Calculated properties

[ωB97M-V with measured sublimation enthalpies and rev-vdW-DF2's formation energy of the solid] reaction Pt(acac)2(g) + 1/2 Si2H6(g) → PtSi(s) + 2 CH3C(O)CHCCH2(g) + 1/2 H2(g) + 2 H2O(g), acac: acetylacetonate (remark: this method missed its lab check): enthalpy of reaction at 298 K = -0.06 eV
[ωB97M-V with measured sublimation enthalpies and rev-vdW-DF2's formation energy of the solid] the reaction Ni(acac)2(g) + 4 SiH2Cl2(g) → NiSi2(s) + 2 CH3C(O)CHCCH2(g) + 2 SiCl2(g) + H2(g) + 4 HCl(g) + 2 H2O(g), acac: acetylacetonate (remark: this method missed its lab check): enthalpy of reaction at 298 K = 7.67 eV
[ωB97M(2) with measured sublimation enthalpies] reaction Mo(C6H6)(CO)3(g) + 3/2 (CH3)2NNH2(g) → Mo(s) + C6H6(g) + 3/2 HN(CH3)2(g) + 3/2 CO2(g) + 3/2 HCN(g) (remark: the same calculation in ωB97M-V missed its lab check): enthalpy of reaction at 298 K = -1.02 eV
[CCSD(T) with measured sublimation enthalpies] the reaction RuOF4(g) + 2 H2O(g) → Ru(s) + 3/2 O2(g) + 4 HF(g): enthalpy of reaction at 298 K = 1.14 eV
[ωB97M-V with measured sublimation enthalpies and rev-vdW-DF2's formation energy of the solid] reaction Co(iPr-dad)2(g) + SiH4(g) → CoSi(s) + 2 CH3CH(CH3)NCCHNC(CH3)CH3(g) + 4 H2(g), iPr-dad: 1,4-diisopropyl-1,4-diazabutadiene (remark: this method missed its lab check): enthalpy of reaction at 298 K = 2.18 eV
[CCSD(T) with measured sublimation enthalpies] reaction Rh(CH2CHCHCH2)Cp(g) + 18 N2O(g) → Rh(s) + 9 CO2(g) + 11/2 H2(g) + 18 N2(g): enthalpy of reaction at 298 K = -55.19 eV
[CCSD(T) with measured sublimation enthalpies and rev-vdW-DF2's formation energy of the solid] the reaction TiBr4(g) + 3/2 Si2H6(g) → TiSi(s) + 2 SiBr2(g) + 9/2 H2(g): enthalpy of reaction at 298 K = 2.26 eV
[ωB97M-V with measured sublimation enthalpies and rev-vdW-DF2's formation energy of the solid] reaction MoCl5(g) + 2 SiHCl3(g) + 9/2 H2(g) → MoSi2(s) + 11 HCl(g) (remark: this method missed its lab check): enthalpy of reaction at 298 K = 2.04 eV
[ωB97M(2) with measured sublimation enthalpies and rev-vdW-DF2's formation energy of the solid] reaction Nb(N(CH3)2)5(g) + 15/2 SiH2I2(g) → NbSi2(s) + 2 SiI4(g) + 7/2 SiI2(g) + 5 HCN(g) + 10 H2(g) + 5 CH4(g) (remark: the same calculation in ωB97M-V missed its lab check): enthalpy of reaction at 298 K = 7.45 eV
[ωB97M-V with measured sublimation enthalpies] the reaction Ir(MeCp)(cod)(g) + 127/8 O2(g) → Ir(s) + 14 CO2(g) + 23/4 H2(g) + 15/4 H2O(g), cod: 1,5-cyclooctadiene (remark: this method missed its lab check): enthalpy of reaction at 298 K = -66.60 eV
[CCSD(T) with measured sublimation enthalpies and rev-vdW-DF2's formation energy of the solid] the reaction Ni(tmeda)Cl2(g) + 2/3 Si3H8(g) → NiSi(s) + tmeda(g) + SiCl2(g) + 8/3 H2(g), tmeda: tetramethylethylenediamine: enthalpy of reaction at 298 K = -0.01 eV
[CCSD(T) with measured sublimation enthalpies and rev-vdW-DF2's formation energy of the solid] reaction 2 TaCl5(g) + 13/2 [AlH(CH3)2]2(g) → Ta2Al(s) + 5 Al(CH3)3(g) + 4 Al(CH3)2Cl(g) + 3 Al(CH3)Cl2(g) + 13/2 H2(g): enthalpy of reaction at 298 K = -1.41 eV
[ωB97M(2) with measured sublimation enthalpies and rev-vdW-DF2's formation energy of the solid] the reaction 2 Ru(tmm)(CO)3(g) + 7 SiH2Cl2(g) → Ru2Si3(s) + 4 SiCl2(g) + 4 C2H2(g) + 6 CO(g) + 6 H2(g) + 6 HCl(g), tmm: trimethylenemethane (remark: the same calculation in ωB97M-V missed its lab check): enthalpy of reaction at 298 K = 19.03 eV
[CCSD(T) with measured sublimation enthalpies and rev-vdW-DF2's formation energy of the solid] reaction Ti(CH3)2Cp2(g) + 2 SiH2I2(g) → TiSi2(s) + 12/5 CpH(g) + 4/5 H2(g) + 4 HI(g): enthalpy of reaction at 298 K = 3.25 eV
[ωB97M(2) with measured sublimation enthalpies and rev-vdW-DF2's formation energy of the solid] reaction TaCl5(g) + 3/2 Si3H8(g) → TaSi2(s) + 5/2 SiCl2(g) + 6 H2(g) (remark: the same calculation in ωB97M-V missed its lab check): enthalpy of reaction at 298 K = 1.28 eV
[ωB97M(2) with measured sublimation enthalpies and rev-vdW-DF2's formation energy of the solid] the reaction RuCl2(CO)3(g) + 8 Al(CH3)3(g) → RuAl6(s) + 2 AlCl(g) + 3 CO(g) + 24 CH3(g) (remark: the same calculation in ωB97M-V missed its lab check): enthalpy of reaction at 298 K = 42.11 eV
[CCSD(T) with measured sublimation enthalpies and rev-vdW-DF2's formation energy of the solid] reaction 3 Rh(acac)(CO)2(g) + 4 SiH4(g) → Rh3Si4(s) + 3 CH3CCH(g) + 3 CH2CO(g) + 6 CO(g) + 13/2 H2(g) + 3 H2O(g), acac: acetylacetonate: enthalpy of reaction at 298 K = 3.83 eV
[ωB97M(2) with measured sublimation enthalpies and rev-vdW-DF2's formation energy of the solid] reaction Co(acac)2(g) + 2 SiH3Cl(g) → CoSi2(s) + 2 CH3CCH(g) + 2 HCHO(g) + 2 CO(g) + 3 H2(g) + 2 HCl(g), acac: acetylacetonate (remark: the same calculation in ωB97M-V missed its lab check): enthalpy of reaction at 298 K = 7.05 eV